Calculated properties

Task: estimate the scalar-relativistic PBE0 result for an isolated V⁰–Ir⁰ atom pair (lowest electronic state found, head-on collision, vs. center-of-mass energy) (remark: not checked against measurements).
Answer: distance of closest approach (at 300 eV) 0.847 Å, distance of closest approach (at 1000 eV) 0.636 Å and distance of closest approach (at 3000 eV) 0.4565 Å

Task: estimate the HSE06 result for V_O–S complex near the a-Al2O3/a-InGaZnO4 interface (0.2 Å deep in a-InGaZnO4, measured from interface 1) (remark: one site in one model).
Answer: net spin moment (charge state 0) 0.00 μB, length of the S atom's shortest bond, to Ga (charge state 0) 2.204 Å and intrinsic atomic orbital (IAO) charge of the S atom (charge state 0) -0.60 e

Q: What does DD-PBE0 give for substitutional F at the O site in low-density amorphous InGaZnO4 (ρ = 5.24 g/cm³) (O site, originally CN = 3 with r(O–Ga) = 1.81, 1.85 Å and r(O–Zn) = 2.01 Å, E_C − E_F = 0, w.r.t. ½F2 and ½O2) (remark: a learned potential made the glass; not checked against measurements; one site in one model; may include the glass's own relaxation; the ion has left its site, so it's more like an interstitial near a neutral vacancy)?
A: The formation energy (charge -1) is 0.41 eV.

Task: estimate the r2SCAN result for Hf2CuSi4 (Cmcm) (after r2SCAN structural relaxation, unit cell with c < a < b).
Answer: ballistic conductance per area (across the (111) plane) 0.352 ×10¹⁵ S/m²

Q: What does PBEsol ΔSCF on r2SCAN+rVV10 geometries give for a C atom (in C8H20N2Si; bonded to 3 H and C; C-C 1.52 Å; one of 3 alike) of reacted SiH2(NHtBu)2 (split into C8H21N2Si (on Ru) and H (on Ru)) on bare Ru(0001) (coverage 0.63 per nm²) (remark: not checked against measurements; other products may be lower)?
A: The core-level C 1s binding-energy shift (relative to C bonded to 3 H and C in gaseous SiH2(NHtBu)2, after adding the adsorbate-free surface's work function) is -0.63 eV.

Q: What does r2SCAN+rVV10 on rescaled rev-vdW-DF2 geometries give for inward fluorine diffusion at CoSi2(111) (Si-terminated) (adsorbed fluorine at 4.0 atoms per nm² (2 per cell), only the most loosely bound atom leaving the adlayer, from its most favorable surface site to its most favorable site at most 2.58 Å below the surface) (remark: not checked against measurements; the thin clean slab is slightly more stable with its upper planes slid)?
A: The overall barrier (without zero-point energy) is 4.79 eV.

Q: What does r2SCAN molecular dynamics give for one impact of a neutral 6.8 eV Xe atom on bare Pt(111) surface (incident axis tilted 30° from the surface normal, two top-layer Pt atoms 1.38 and 1.86 Å off axis, slab T = 0 K, depth from the top host atom (+ below, − above)) (remark: one trajectory, not a mean)?
A: The gain in potential energy (at 368.6 fs) is 1.16 eV.

Q: What does ωB97M-V/SMD//B3LYP-D4 give for transition state 1 in the aqueous-phase Ga–P scission of the GaP model cluster Ga(OH)2(H2O)-PH2 by HF (1 further explicit water, etchant at 1 mol/L, a path on which the metal first binds the new group; at this point: Ga-F forms and 2 H transfers)?
A: The Ga-P Wiberg bond order (bond to the leaving group) is 0.92, the intrinsic atomic orbital charge on the central Ga is 1.09 e, the intrinsic atomic orbital charge on the leaving P is -0.24 e and the Ga-F Wiberg bond order (forming bond) is 0.22.

Q: What does r2SCAN give for a substitutional nitrogen impurity (N_O) in amorphous In-Ga-Zn-O of composition In:Ga:Zn = 3:1:1 (remark: a learned potential made the glass; not checked against measurements, and a related check on crystals missed; a single hole may be bound too weakly)?
A: The standard deviation over sites of the effective correlation energy U is 0.34 eV.

Q: What does r2SCAN+rVV10//rev-vdW-DF2 give for C2H4 adsorbed on Rh(111) (remark: the same calculation in rev-vdW-DF2 missed its lab check; the slab's lower magnetic state isn't used)?
A: The adsorption energy (negative if bound) is -1.49 eV and the formation energy (against CH4(g) and H2(g)) is 1.12 eV.

Task: estimate the harmonic transition-state theory on rev-vdW-DF2 result for the reaction MoF2* → MoF* + F* on Mo/N-terminated β-Mo2N(001) (remark: this method missed its lab check on barriers).
Answer: log10 of the forward rate constant in s⁻¹ (200 °C) 6.5, log10 of the forward rate constant in s⁻¹ (300 °C) 7.8, log10 of the forward rate constant in s⁻¹ (400 °C) 8.7 and log10 of the backward rate constant in s⁻¹ (300 °C, per site at unit coverages) 8.7

Task: estimate the r2SCAN+rVV10 result for an O atom (in C4H11O2Si; bonded to H and Si; accepting an H bond from O, donating an H bond to O) of the adsorbed product of the step O-Si(nPr)(OMe)2* + H2O → O-Si(nPr)(OH)(OMe)* + MeOH (earlier: Si(nPr)(OMe)3 binds at O-H and loses OMe as MeOH) on (101) surface of α-cristobalite SiO2 with a single-silanol density of 4.9 nm⁻² (θ = 0.61 nm⁻²) (remark: the product may have lower forms).
Answer: bond length O-H 0.97 Å, bond length O-Si 1.64 Å, hydrogen-bond length from H to its acceptor (accepted from O) 1.81 Å, hydrogen-bond length from H to its acceptor (donated to O) 2.04 Å and height above the adsorbate-free surface's top heavy atom 1.3 Å

Q: What does transition-state theory on rev-vdW-DF2//r2SCAN+rVV10 give for the reaction N-AlMe2* + NH3 → N-AlMe(NH2)* + CH4 (co-reactant's ligand exchange; following N-H* + AlMe3 → N-AlMe2* + CH4; the grafted Al is bonded to one N and one NH2 of the surface) on AlN(10-10) with NH2 on every surface Al and H on every surface N, one per atom (A = 0.93 nm² per surface cell) (remark: r2SCAN+rVV10 missed its lab check on barriers; a higher saddle may lie on the way)?
A: The log10 of the rate constant of crossing the barrier in s⁻¹ (from the adsorbed state, 300 °C) is 0.3 and the log10 of the rate constant of crossing the barrier in s⁻¹ (from the adsorbed state, 400 °C) is 2.2.

Q: What does transition-state theory on r2SCAN+rVV10 give for bis(ethylbenzene)molybdenum adsorbed on a full inhibitor layer of pyridine (bound by pyridine → C5H4N* + ½ H2; 4.6 per nm²) on bare Mo(110) surface (cell footprint 1.54 nm², gas pressure set to 10 Pa) (remark: not checked against measurements; a structure isn't fully relaxed; with estimated vibrations)?
A: The log10 of the equilibrium fractional coverage by the intact molecule, ignoring reactions (250 °C) is -7.7.

Q: What does rev-vdW-DF2 give for a fully strained (unrelaxed in-plane) epitaxial Pt layer on Ti(0001) (remark: the same calculation in r2SCAN+rVV10 missed its lab check on wetting; the program warned about an electronic state; the slab's magnetism may be an artefact)?
A: The binding energy per atom of the first monolayer against free atoms (positive if bound) is 7.36 eV.

Q: What does r2SCAN-D4/SMD//B3LYP-D4 give for the aqueous cleavage of the Si-Si bond of Si(SiH3)(CH3)(OH)-SiH3 (a cluster model of silicon with carbon) by HF (3 additional explicit water molecules, 1 M etchant, direct pathway without an adduct, not the lowest path found) (remark: this method missed its lab check)?
A: The Gibbs energy barrier at 25 °C (largest rise from the reactants or any minimum reached first) is 91.9 kJ/mol.

Q: What does RPBE give for a Cl atom occupying a Ca lattice site (Cl_{Ca}) in Al2Ca (Fd-3m) (remark: not checked against measurements)?
A: The formation energy relative to that of Cl's most stable site (extreme Al-rich limit, where a native defect costs no energy) is 0.00 eV, the formation energy relative to that of Cl's most stable site (extreme Ca-rich limit, where a native defect costs no energy) is 2.26 eV and the formation energy relative to that of Cl's most stable site (chemical potentials midway between their two extremes) is 0.79 eV.

Task: estimate the r2SCAN result for Co on Al's site in CuAl (C2/m) (the 4i Al site whose nearest neighbor is Cu at 2.50 Å, cell with β = 125°) (remark: not checked against measurements).
Answer: formation energy relative to that of Co's most stable site (extreme Cu-rich limit, where a native defect costs no energy) 1.58 eV, formation energy relative to that of Co's most stable site (extreme Al-rich limit, where a native defect costs no energy) 2.49 eV and formation energy relative to that of Co's most stable site (chemical potentials midway between their two extremes) 2.04 eV

Q: What does PBEsol give for Co_2 cluster on the bare buckled-dimer Ge(100) surface in its p(2×2) cell (lowest-energy motif found, surface reactions not excluded) (remark: the same calculation in r2SCAN+rVV10 missed its lab check; an atom lies within the surface; it reacts with the surface, and a lower structure may well be missing)?
A: The binding energy per atom against isolated adatoms (positive if bound) is 0.70 eV, the energy per atom relative to the bulk metal is 0.35 eV and the binding energy per atom against free atoms (positive if bound) is 5.47 eV.

Q: What does r2SCAN-D4//PBE0-D3(BJ) give for the gas-phase reaction Ir(C5Me5)(chd) + NH3 → Ir(NH2)(chd) + C5Me5H (chd: 1,3-cyclohexadiene) (remark: not checked against measurements; the saddle lies below the separated products; the barrier from the reactants' complex may be much higher)?
A: The activation enthalpy at 298 K (one step, from separated reactants) is 147.1 kJ/mol.

Task: estimate the HSE06-D3(BJ)//r2SCAN+rVV10 result for the reaction Si-H* + AlMe3 → Si-AlMe2* + CH4 (ligand exchange on a hydrogen-ended surface) on H-terminated Si(111) (one H per surface Si atom) (in-plane supercell area of 1.15 nm²) (remark: its k-points omit Γ, so the gap may be too wide).
Answer: computed gap of the thin slab with its surface states (before the step) 1.85 eV, highest occupied level of the slab (before the step, relative to vacuum) -5.27 eV, lowest unoccupied level of the slab (before the step, relative to vacuum) -3.42 eV, computed gap of the thin slab with its surface states (at the transition state) 1.86 eV, computed gap of the thin slab with its surface states (after the step, with any gaseous product gone) 1.85 eV and highest occupied level of the slab (after the step, with any gaseous product gone, relative to vacuum) -5.05 eV

Task: estimate the ωB97M-V//ωB97X-D3(BJ) result for the gas-phase dissociation RhMeF⁻ → RhMe⁻ + F (remark: not checked against measurements).
Answer: dissociation energy at 0 K 5.10 eV

Task: estimate the HSE06 on r2SCAN geometries result for an H atom (neighbours Zn at 1.64 Å (which has 3 O), Zn at 1.73 Å (4 O); nearest O at 2.68 and 2.73 Å) at an O vacancy holding one H (charge 0; as H on metal; the missing O was bonded to 4 Zn; nearest metals Zn at 1.5 Å, Zn at 2.3 Å, Zn at 2.9 Å, Zn at 3.1 Å and Zn at 3.2 Å) in amorphous In-Ga-Zn oxide (In:Ga:Zn = 1:1:4) (remark: a learned potential made the glass; it may ionize in a larger cell; this form is never the stable one in HSE06).
Answer: net s spin on the atom (in its PAW sphere) 0.004 electrons

Q: What does ωB97M-V//PBE0-D3(BJ) give for the gas-phase reaction La(SiH3)3 → La(SiH3)2 + SiH3 (remark: not checked against measurements)?
A: The bond dissociation enthalpy at 298 K is 225.2 kJ/mol, the Gibbs energy of reaction at 298 K and 1 bar is 186 kJ/mol, the Gibbs energy of reaction at 500 K and 1 bar is 158 kJ/mol and the Gibbs energy of reaction at 700 K and 1 bar is 129 kJ/mol.